{"formula": "chlorine on Al sites in the Al3Sc(111) / Ta-terminated WC-type TaN(0001) coincidence interface", "case": "most stable site, one solute atom per 0.87 nm², matched at 1:4 surface cells, rotated by 0°, TaN strained by -1.6% and -1.6%", "xc": "r2SCAN", "remark": "an idealized interface, with no sites tried inside the TaN", "shortest Cl-Sc distance from the solute [Å]": 2.59, "shortest Cl-Al distance from the solute [Å]": 2.87, "Bader partial charge of the Cl impurity atom [e]": -0.97, "Voronoi cell volume of the Cl solute [Å³]": 18.3}